Calculated properties

Within PET-OMat-S (machine-learned potential), the (100) face of AgCoAl [I4mm] (7.2 Å film) is found to have a surface energy of 1.64 J/m2.